Computed values

We ran PBEsol on MgCuSe2 in Cm and found that its ΔH_f is -0.57 eV per atom.

We ran HSE12 on Lu1 O1 P1 Zn1 in #166 and found that its calculated direct band gap is 2.078 eV.

We ran HSE06 on MgY2Co2 in Immm (at 1.5 GPa) and found that its volume per atom is 19.0 Å3/atom.

We ran r2SCAN+rVV10 on Ga1 Pd2 Sr1 Zn1 in #119 and found that its ΔH_f is -0.61 eV per atom.

When C4 Nb1 Ta2 Ti1 in #123 is calculated with PBEsol, the Voigt–Reuss–Hill shear modulus is 223.2 GPa, the VRH Young's modulus is 543.6 GPa, the second-order elastic constant C11 is 602.7 GPa, the second-order elastic constant C12 is 225.0 GPa, the second-order elastic constant C13 is 129.9 GPa and the second-order elastic constant C33 is 711.5 GPa.

We ran PBEsol on C2 Mn2 Sr1 in #139 (remark: doubtful: it relaxed to a cell whose proportions differ from the given one's by over 8%; without LO-TO splitting) and found that its highest-frequency Γ mode without LO–TO splitting is 618 cm⁻¹.

We ran AM05 on NiSi (nickel monosilicide) in #59 and found that its density of states N(E) averaged over approximately E_F ± 0.2 eV is 0.278 states/eV per atom and its mean magnitude of the group velocity on the Fermi surface is 5.773 10⁵ m/s.

When NbAu4 in I4/m (-2.4% uniaxial strain along [001]) is calculated with PBEsol, the density of states N(E) averaged over approximately E_F ± 0.2 eV is 0.985 states/eV per atom, the E_strained − E_unstrained is 1.806 meV/atom and the applied uniaxial stress (σ > 0 for tension) is -1.147 GPa.